Computed values

Calculations on a (100)-oriented film of V<sub>3</sub>Rh<sub>7</sub> intermetallic (about 13 Å thick ({110} on the underlying cubic axes), with Co for the outermost Rh) with PBEsol (remark: doubtful) yield a density of states within about 0.2 eV of the Fermi energy of 0.946 states/eV per atom, a spin polarization near the Fermi level of -16.47 % and a maximum local spin moment of 1.228 μ_B. With PBEsol, we obtain for a (100) slab of lanthanum platinum rhodium germanide LaPtRhGe<sub>2</sub> (space group P4/nmm, #129) (4.3 Å film) (remark: doubtful) a density of states within about 0.2 eV of the Fermi energy of 0.685 states/eV per atom. Calculations on a (010)-oriented film of hafnium sulfide Hf<sub>2</sub>S<sub>3</sub> (about 11 Å thick, with Se for the outermost S) with vdW-DF3-opt2 yield a density of states within about 0.2 eV of the Fermi energy of 0.383 states/eV per atom. Calculations on the (110) surface of MnFeGa (space group I4mm) (9.2 Å film) with HSE06 yield a density of states within about 0.2 eV of the Fermi energy of 0.259 states/eV per atom, a spin polarization near the Fermi level of 14.58 % and a maximum local spin moment of 3.890 μ_B. With rMS-RPBEl, we obtain for the (10-10) surface of Mg2YPd4Al (space group R-3m) (6.5 Å film) (remark: doubtful) a density of states within about 0.2 eV of the Fermi energy of 0.387 states/eV per atom. With PBEsol, we obtain for the (001) surface of VTaO4 (space group P21/c) (7.5 Å film) a density of states within about 0.2 eV of the Fermi energy of 0.319 states/eV per atom, a spin polarization near the Fermi level of 99.62 % and a maximum local spin moment of 1.663 μ_B. Calculations on MoPt<sub>2</sub>Ag intermetallic (space group P4/mmm, #123) with OFR2 yield a density of states within about 0.2 eV of the Fermi energy of 0.572 states/eV per atom and an average Fermi velocity of 5.393 10⁵ m/s. Calculations on a (110) slab of HfCu<sub>2</sub>In intermetallic (space group Fm-3m, #225) (4.5 Å film) with r2SCAN+SOC yield a density of states within about 0.2 eV of the Fermi energy of 0.695 states/eV per atom. With PBEsol, we obtain for a (110) slab of TiCoNiGa intermetallic (space group F-43m, #216) (6.1 Å film) a density of states within about 0.2 eV of the Fermi energy of 0.737 states/eV per atom and a maximum local spin moment of 0.000 μ_B. With r²SCAN, we obtain for the lanthanum iridium gallium germanide LaIr<sub>2</sub>GaGe (space group P4/nmm, #129) a density of states within about 0.2 eV of the Fermi energy of 0.581 states/eV per atom. Calculations on WB4 (space group P63/mmc) with r2SCAN-L yield a density of states within about 0.2 eV of the Fermi energy of 0.097 states/eV per atom. With BEEF-vdW, we obtain for a (110) slab of Ta<sub>2</sub>AuAl intermetallic (space group P4/mmm, #123) (4.0 Å film) a density of states within about 0.2 eV of the Fermi energy of 0.793 states/eV per atom. Calculations on a (100) slab of Zr<sub>2</sub>PtGa<sub>2</sub> intermetallic (space group P4/mbm, #127) (16.2 Å film) with HSE06 yield a density of states within about 0.2 eV of the Fermi energy of 0.376 states/eV per atom. Calculations on a (100) slab of V<sub>2</sub>Pt<sub>3</sub>Pd intermetallic (space group Cmmm, #65) (7.7 Å film) with r²SCAN yield a density of states within about 0.2 eV of the Fermi energy of 1.054 states/eV per atom. With PBEsol, we obtain for the (100) surface of Ca2In3 (space group Fdd2) (5.4 Å film) a density of states within about 0.2 eV of the Fermi energy of 0.626 states/eV per atom. With vdW-DF-C09, we obtain for a (010) slab of calcium nickel carbide Ca<sub>2</sub>NiC<sub>2</sub> (space group P-3m1, #164) (6.6 Å film) a density of states within about 0.2 eV of the Fermi energy of 0.407 states/eV per atom.